1. Ge2H6 on an otherwise clean Cu(111) surface, adsorbed without dissociation, 1.14/nm²: rev-vdW-DF2 (remark: partly dissociated, with a bond stretched by over 18%; at best metastable, as a reacted form is lower in r2SCAN+rVV10) shortest Ge(adsorbate)-Cu(surface) bond length 2.42 Å